gaseous SiMe3(acac)⁺, doublet, in loosely held pieces, cation of: (acetylacetonato)trimethylsilane
functional: ωB97X-D3(BJ)
Hirshfeld atomic charge of Si: 0.55 e
Hirshfeld spin population on the Si atom: 0.02

gaseous SiMe(NEt2), name: (diethylamido)(methyl)silicon
functional: ωB97X-D3(BJ)
Hirshfeld atomic charge of Si: 0.15 e
Hirshfeld charge of the methyl ligand: -0.12 e
net Hirshfeld charge on the diethylamide ligand: -0.04 e

gaseous SiCl3Br⁺, doublet, cation of: bromotrichlorosilane
functional: ωB97X-D3(BJ)
Hirshfeld atomic charge of Si: 0.41 e
algebraically smallest Hirshfeld charge of an individual chlorine atom: 0.05 e
most positive chlorine Hirshfeld atomic charge: 0.13 e
Hirshfeld atomic charge of Br: 0.36 e
Hirshfeld spin population on the Si atom: 0.01
minimum Hirshfeld atomic spin population ρs(Cl): 0.00

gaseous SiCl(NH3)⁺, singlet, cation of: amminechlorosilicon
functional: ωB97X-D3(BJ)
Hirshfeld atomic charge of Si: 0.52 e
Hirshfeld atomic charge of Cl: 0.00 e
net Hirshfeld charge on coordinated NH₃: 0.47 e

gaseous SiCpMe3, name: (cyclopentadienyl)trimethylsilane
functional: ωB97X-D3(BJ)
Hirshfeld atomic charge of Si: 0.39 e
cyclopentadienyl Hirshfeld charge q(Cp): -0.12 e
Hirshfeld charge on each CH3 ligand: -0.09 e

gaseous SiF3(dmae), name: (2-dimethylaminoethoxy)trifluorosilane
functional: ωB97X-D3(BJ)
Hirshfeld atomic charge of Si: 0.53 e
algebraically smallest Hirshfeld charge of an individual fluorine atom: -0.24 e
most positive fluorine Hirshfeld atomic charge: -0.20 e
Hirshfeld charge on the 2-dimethylaminoethoxo ligand: 0.11 e

gaseous SiMeI3, name: triiodo(methyl)silane
functional: ωB97X-D3(BJ)
Hirshfeld atomic charge of Si: 0.23 e
Hirshfeld charge of the methyl ligand: -0.05 e
Hirshfeld charge on each I atom: -0.06 e

gaseous SiH(NMe2)3⁺, doublet, cation of: tris(dimethylamino)silane (3DMAS)
functional: ωB97X-D3(BJ)
Hirshfeld atomic charge of Si: 0.48 e
Hirshfeld atomic charge of the terminal H on the Si centre: -0.06 e
lowest Hirshfeld group charge among the N(CH3)2 ligands: 0.04 e
most positive Hirshfeld fragment charge of a dimethylamido (NMe2) ligand: 0.28 e
Hirshfeld spin population on the Si atom: 0.01
unpaired spin population on the terminal H of the central Si from Hirshfeld analysis: 0.00

gaseous SiFBr⁺, doublet, cation of: bromofluorosilylene
functional: ωB97X-D3(BJ)
Hirshfeld atomic charge of Si: 0.82 e
Hirshfeld atomic charge of F: -0.08 e
Hirshfeld atomic charge of Br: 0.26 e
Hirshfeld spin population on the Si atom: 0.69
Hirshfeld spin population on the F atom: 0.08
Hirshfeld spin population on the Br atom: 0.23

gaseous Si(OH)3⁻, singlet, anion of: trihydroxosilicon
functional: ωB97X-D3(BJ)
Hirshfeld atomic charge of Si: -0.10 e
lowest Hirshfeld charge on a single hydroxo ligand: -0.31 e
maximum OH ligand charge (Hirshfeld): -0.29 e

gaseous SiH3(NEt2), name: (diethylamino)silane
functional: ωB97X-D3(BJ)
Hirshfeld atomic charge of Si: 0.33 e
min. Hirshfeld charge, single terminal H on central Si: -0.10 e
highest Hirshfeld charge on a terminal H atom bonded to the central Si: -0.08 e
net Hirshfeld charge on the diethylamide ligand: -0.07 e

gaseous Si(tBu)Cl2⁺, singlet, cation of: (tert-butyl)dichlorosilicon
functional: ωB97X-D3(BJ)
Hirshfeld atomic charge of Si: 0.60 e
t-butyl Hirshfeld charge: 0.26 e
Hirshfeld charge on each Cl atom: 0.07 e

gaseous SiF3(OEt)⁻, doublet, anion of: ethoxytrifluorosilane
functional: ωB97X-D3(BJ)
remark: the ion is at best metastable
Hirshfeld atomic charge of Si: 0.24 e
algebraically smallest Hirshfeld charge of an individual fluorine atom: -0.32 e
most positive fluorine Hirshfeld atomic charge: -0.27 e
sum of Hirshfeld atomic charges over the ethoxo ligand: -0.38 e
Hirshfeld spin population on the Si atom: 0.64
minimum Hirshfeld atomic spin population ρs(F): 0.02

gaseous SiF(OMe)2⁺, singlet, cation of: fluorodimethoxosilicon
functional: ωB97X-D3(BJ)
Hirshfeld atomic charge of Si: 0.93 e
Hirshfeld atomic charge of F: -0.10 e
Hirshfeld charge per OMe ligand: 0.09 e

gaseous Si(OH)(OEt)⁺, doublet, cation of: ethoxo(hydroxo)silicon
functional: ωB97X-D3(BJ)
Hirshfeld atomic charge of Si: 0.81 e
Hirshfeld (stockholder) charge of coordinated OH: 0.04 e
sum of Hirshfeld atomic charges over the ethoxo ligand: 0.15 e
Hirshfeld spin population on the Si atom: 0.71
Hirshfeld spin on the coordinated OH group: 0.13
ethoxy group spin population (Hirshfeld): 0.16

gaseous SiF(OH)⁺, doublet, cation of: fluoro(hydroxo)silicon
functional: ωB97X-D3(BJ)
Hirshfeld atomic charge of Si: 0.99 e
Hirshfeld atomic charge of F: -0.07 e
Hirshfeld (stockholder) charge of coordinated OH: 0.09 e
Hirshfeld spin population on the Si atom: 0.77
Hirshfeld spin population on the F atom: 0.09
Hirshfeld spin on the coordinated OH group: 0.14

gaseous SiH⁺, singlet, cation of: silylidyne radical
functional: ωB97X-D3(BJ)
Hirshfeld atomic charge of Si: 1.01 e
Hirshfeld atomic charge of H: -0.01 e

gaseous Si(O)HMe, name: hydrido(methyl)oxosilicon
functional: ωB97X-D3(BJ)
Hirshfeld atomic charge of Si: 0.54 e
Hirshfeld atomic charge of O: -0.48 e
Hirshfeld atomic charge of the terminal H on the Si centre: -0.05 e
Hirshfeld charge of the methyl ligand: -0.01 e

gaseous SiMeCl2⁻, singlet, anion of: dichloro(methyl)silicon
functional: ωB97X-D3(BJ)
Hirshfeld atomic charge of Si: -0.08 e
Hirshfeld charge of the methyl ligand: -0.25 e
Hirshfeld charge on each Cl atom: -0.33 e

gaseous Si(NH2)(NMe2)2⁻, singlet, anion of: amidobis(dimethylamido)silicon
functional: ωB97X-D3(BJ)
Hirshfeld atomic charge of Si: -0.03 e
Hirshfeld group charge q(NH2) of the amido ligand: -0.24 e
charge per NMe2 ligand (Hirshfeld): -0.37 e

gaseous SiFBr2I⁺, doublet, cation of: dibromofluoroiodosilane
functional: ωB97X-D3(BJ)
Hirshfeld atomic charge of Si: 0.41 e
Hirshfeld atomic charge of F: -0.13 e
algebraically smallest Hirshfeld charge of an individual bromine atom: 0.11 e
most positive bromine Hirshfeld atomic charge: 0.17 e
Hirshfeld atomic charge of I: 0.45 e
Hirshfeld spin population on the Si atom: 0.01

gaseous SiF2I2⁺, doublet, cation of: difluorodiiodosilane
functional: ωB97X-D3(BJ)
Hirshfeld atomic charge of Si: 0.52 e
Hirshfeld charge on each F atom: -0.13 e
Hirshfeld charge on each I atom: 0.36 e
Hirshfeld spin population on the Si atom: 0.01
Hirshfeld spin population on each F atom: 0.00
Hirshfeld spin population on each I atom: 0.50

gaseous SiH(NiPr2)⁻, doublet, anion of: (diisopropylamido)hydridosilicon
functional: ωB97X-D3(BJ)
remark: more diffuse functions might bind the anion more
Hirshfeld atomic charge of Si: -0.42 e
Hirshfeld atomic charge of the terminal H on the Si centre: -0.15 e
Hirshfeld charge on the diisopropylamido ligand: -0.43 e
Hirshfeld spin population on the Si atom: 0.78
unpaired spin population on the terminal H of the central Si from Hirshfeld analysis: 0.04
Hirshfeld spin population on the diisopropylamido ligand: 0.19

gaseous SiCl3(NiPr2)⁻, doublet, anion of: trichloro(diisopropylamino)silane
functional: ωB97X-D3(BJ)
Hirshfeld atomic charge of Si: 0.23 e
algebraically smallest Hirshfeld charge of an individual chlorine atom: -0.33 e
most positive chlorine Hirshfeld atomic charge: -0.23 e
Hirshfeld charge on the diisopropylamido ligand: -0.35 e
Hirshfeld spin population on the Si atom: 0.52
minimum Hirshfeld atomic spin population ρs(Cl): 0.04